Simulation summary

| crystal | system | functional | remark | ΔE<sub>rxn</sub> (electronic) [eV] | Gibbs reaction energy at 200 °C, all gases at 1 bar each [eV] | Gibbs reaction energy at 300 °C, all gases at 1 bar each [eV] | Gibbs reaction energy at 400 °C, all gases at 1 bar each [eV] |
|---|---|---|---|---|---|---|---|
| reaction Ir(Me-amd)(CO)2(g) + 1/2 O3(g) → Ir(s) + CH3NC(CH3)NCH2(g) + 2 CO(g) + 1/2 O2(g) + 1/2 H2O(g) | Me-amd: N,N'-dimethylacetamidinate | r2SCAN+rVV10//rev-vdW-DF2 | this method missed its lab check, putting depositions too far uphill | 0.58 | -1.30 | -1.65 | -2.00 |
| reaction MoO2I2(g) + 2 N2H4(g) → Mo(s) + 2 H2(g) + 2 N2(g) + 2 H2O(g) + 2 I(g) | - | r2SCAN+rVV10//rev-vdW-DF2 | this method missed its lab check, putting depositions too far uphill | 2.47 | -1.01 | -1.61 | -2.22 |
| WO<sub>2</sub>Cl<sub>2</sub>(g) + 5 SiH<sub>4</sub>(g) → WSi<sub>2</sub>(s) + SiCl<sub>2</sub>(g) + 2 SiO(g) + 10 H<sub>2</sub>(g) | - | rev-vdW-DF2 | this method missed its lab check, putting depositions too far uphill | 1.85 | -2.41 | -3.21 | -4.04 |
| reaction RuCp2(g) + 10 O2(g) → Ru(s) + 10 CO2(g) + 5 H2(g) | - | RPBE//rev-vdW-DF2 | this method missed its lab check, putting depositions too far uphill | -40.02 | -42.65 | -43.09 | -43.54 |